Calculated properties

Compound & Method & Remark & Result \\
\hline
O on Se's site beside O on Se's site in the same plane in free-standing monolayer 2H-WSe2 & rev-vdW-DF2 & a lower bound, as the guest's own compounds aren't counted; not checked against measurements & formation energy when neutral (W-rich, with O from O2 gas) -5.10 eV; formation energy when neutral (Se-rich, with O from O2 gas) -3.62 eV \\
Mo adsorbed on free-standing monolayer 1T-PtS$_2$ & HSE & the same atoms are lower as another defect; a hybrid suits the metal reservoir poorly; not checked against measurements & formation energy when neutral (from bcc Mo) 2.83 eV \\
substitutional Au on the Mo site in freestanding 2H-MoSe$_2$ monolayer & HSE & a lower bound, as the guest's own compounds aren't counted; not checked against measurements & formation energy when neutral (Mo-rich, with Au from fcc Au) 5.99 eV; formation energy when neutral (Se-rich, with Au from fcc Au) 3.68 eV \\
substitutional Ta on the Mo site in freestanding 2H-MoS$_2$ monolayer & rev-vdW-DF2 & not checked against measurements & formation energy when neutral (from bcc Ta and bcc Mo) -0.19 eV \\
F on Se's site in free-standing monolayer 1T-PtSe2 & rev-vdW-DF2 & not checked against measurements & formation energy when neutral (from F2 gas and solid Se) -0.74 eV \\
vanadium on B's site in free-standing monolayer h-BN & rev-vdW-DF2 & depends on the cell's size; a lower bound, as the guest's own compounds aren't counted; not checked against measurements & formation energy when neutral (B-rich, with V from bcc V) 4.83 eV; formation energy when neutral (N-rich, with V from bcc V) 2.28 eV \\
Cl on S's site beside Cl on S's site in the same plane in free-standing monolayer 2H-WS2 & rev-vdW-DF2 & a lower bound, as the guest's own compounds aren't counted; not checked against measurements & formation energy when neutral (W-rich, with Cl from Cl2 gas) 0.15 eV; formation energy when neutral (S-rich, with Cl from Cl2 gas) 2.64 eV \\
C-for-S substitution in suspended single-layer penta-PdS$_2$ & r²SCAN+rVV10 & a lower bound, as the guest's own compounds aren't counted; not checked against measurements & formation energy when neutral (S-rich, with C from graphite) 2.60 eV; formation energy when neutral (Pd-rich, with C from graphite) 2.28 eV \\
SH on Se's site in free-standing monolayer InSe & r²SCAN+rVV10 & depends on the cell's size; a lower bound, as the guest's own compounds aren't counted; not checked against measurements & formation energy when neutral (In-rich, with S from α-S and H from H2 gas) 0.23 eV; formation energy when neutral (Se-rich, with S from α-S and H from H2 gas) 1.43 eV \\
vacancy of S beside a vacancy of S across the layer in free-standing monolayer GeS (puckered) & HSE & depends on the cell's size; not checked against measurements & formation energy when neutral (from α-S) 3.57 eV; formation energy when neutral (Ge-rich) 2.69 eV; formation energy when neutral (S-rich) 3.57 eV \\
O_Te + V_Te (same atomic plane) in a free-standing 2H-MoTe$_2$ ML & rev-vdW-DF2 & a lower bound, as the guest's own compounds aren't counted; not checked against measurements & formation energy when neutral (Mo-rich, with O from O2 gas) -0.15 eV; formation energy when neutral (Te-rich, with O from O2 gas) 0.38 eV \\
Cl on S's site in free-standing monolayer GaS & r²SCAN+rVV10 & not checked against measurements & formation energy when neutral (from Cl2 gas and α-S) 1.16 eV \\
an adatom of F on the S face on free-standing monolayer MoSSe (Janus 2H) & rev-vdW-DF2 & not checked against measurements & formation energy when neutral (from F2 gas) -0.62 eV \\
Zr-site Ta in free-standing 1T-ZrSe$_2$ single layer & HSE & a lower bound, as the guest's own compounds aren't counted; not checked against measurements & formation energy when neutral (Zr-rich, with Ta from bcc Ta) 2.37 eV; formation energy when neutral (Se-rich, with Ta from bcc Ta) -2.34 eV \\
F on S's site in free-standing monolayer 1T-HfS2 & r²SCAN+rVV10 & depends on the cell's size; a lower bound, as the guest's own compounds aren't counted; not checked against measurements & formation energy when neutral (Hf-rich, with F from F2 gas) -4.61 eV; formation energy when neutral (S-rich, with F from F2 gas) -2.00 eV \\
Ge on Sn's site in free-standing monolayer 1T-SnS2 & r²SCAN+rVV10 & a lower bound, as the guest's own compounds aren't counted; not checked against measurements & formation energy when neutral (Sn-rich, with Ge from diamond-structure Ge) 0.90 eV; formation energy when neutral (S-rich, with Ge from diamond-structure Ge) -0.48 eV \\
Zr-site Cr in free-standing 1T-ZrS$_2$ single layer & r²SCAN+rVV10 & depends on the cell's size; not checked against measurements & formation energy when neutral (from bcc Cr and hcp Zr) 3.93 eV \\
O-for-Se substitution in suspended single-layer penta-PdSe$_2$ & HSE & a hybrid suits the metal reservoir poorly; not checked against measurements & formation energy when neutral (from O2 gas and solid Se) 0.43 eV \\